Computed values

| Formula | Symmetry | System | Method | Remark | Result | observed |
|---|---|---|---|---|---|---|
| perovskite sodium zinc fluoride | - | (001) facet, 8.1 Å thick | GGA-PBEsol | - | CBM depth below vacuum 3.57 eV | - |
| FeTaS4 | P-6m2 | - | PBE+D3(BJ) | - | electronic density of states near the Fermi level (within about 0.4 eV) 0.579 states/eV per atom; degree of spin polarisation around E_F -13.41 %; largest on-site spin moment 1.527 μB | - |
| tetragonal tungsten disilicide | I4/mmm | (001) facet, 11.8 Å thick | GGA-PBE | - | electronic density of states near the Fermi level (within about 0.2 eV) 0.513 states/eV per atom | - |
| TaNbN2 | P-6m2 | - | GGA-PBE | - | heat of formation -1.10 eV per atom | - |
| rhombohedral Mo1 S1 Te1 | R3m | - | SevenNet-l3i5+D3(BJ) (machine-learned potential) | - | heat of formation -0.57 eV per atom | - |
| rhombohedral LaYO3 (lanthanum yttrium oxide) | R32 | (10-10) facet, 3.5 Å thick | HSE06@PBE | - | CBM depth below vacuum 1.47 eV | - |
| akimotoite (magnesium metasilicate) | R-3 | substitutional Bi impurity at the Mg site (Bi_{Mg}), sublattice concentration 1/8 | GGA-PBEsol | - | cell parameter a 4.822 Å; c-axis length 13.85 Å; ⟨d_NN⟩ (dopant site, 6-fold coordination) 2.442 Å; atomic volume change ΔΩ/Ω_0 5.226 % | - |
| orthorhombic Li1 N3 Si2 | Cmc2_1 | (110) facet, 13.8 Å thick | GGA-PBE | - | average nearest-neighbour interatomic distance 1.759 Å; z_max − z_min of the slab's atomic positions 12.47 Å; minimum atomic pair distance r_min 1.646 Å | - |
| stannite-type Cu2FeGeS4 | - | neutral vacant Ge site (Va_{Ge}), 32 atoms per supercell, pure elements as reference | r²SCAN | not the ground state; doubtful: it includes the strain energy of another functional's geometry | energy of formation 2.39 eV | - |
| monoclinic Hf1 N6 Zr5 | C2/m | (100) facet, 20.7 Å thick | GGA-PBE | doubtful: the k-mesh, or the interpolation on it, may be too coarse | electronic density of states near the Fermi level (within about 0.2 eV) 0.348 states/eV per atom | - |
| Ta3C2P | R32 | - | PET-OMAD-S (machine-learned potential) | - | bulk modulus B_0 241 GPa | - |
| Ag | Fm-3m | (111) surface, 7.0 Å film | CHGNet 0.3.0 (machine-learned potential) | - | surface energy γ 0.49 J/m2 | Ag (Fm-3m): mean surface energy 1.14 J/m² (crystal-vapour) |
| orthorhombic Fe1 Ni2 Pt1 | Pmmm | (110) facet, 4.2 Å thick | r²SCAN | doubtful: it includes the strain energy of another functional's geometry | surface energy γ 1.88 J/m2 | - |
| tetragonal Hf1 O8 Zr3 | P-42m | neutral vacant Zr site (Va_{Zr}) (4-fold site), 24-site supercell | GGA-PBEsol | - | net magnetic moment of the simulation cell (spin only) 4 μB; largest on-site spin moment 0.555 μB | - |
| L12 PdAu3 | - | neutral native Au interstitial (Au_{i}), Pd-rich limit, 32-atom supercell | r²SCAN | doubtful: it includes the strain energy of another functional's geometry | energy of formation 3.27 eV | - |
| WCSe | Pmn21 | sheet, 2 layers | PBE+D3(BJ) | - | cleavage energy 0.73 J/m2 | - |